Calculated properties

Compound	Symmetry	Method	Magnetic moment per atom [μ_B/atom]
PtNiFe	Pnma	r2SCAN meta-GGA	1.38
Ta2HfC3	P63/mcm	r2SCAN meta-GGA	0.00
Cs6Br7	P2/m	r2SCAN+rVV10	0.00
Al8Mg4CsP3Te12	I-4	r2SCAN meta-GGA	0.00
Mg2PtGa	Fm-3m	r2SCAN meta-GGA	0.00
CuMnS2	C2/m	r2SCAN meta-GGA	1.00
Sn7Co16Fe7LiP	I4mm	r2SCAN meta-GGA	1.31
ScAuSi	F-43m	r2SCAN meta-GGA	0.00
SnK2Cl4	Cc	r2SCAN meta-GGA	0.00
NaCl-type CrC	-	r2SCAN meta-GGA	0.94
Zn7MgGe4O16	P2	r2SCAN meta-GGA	0.00
GaZr2N	P63/mmc	r2SCAN+rVV10	0.00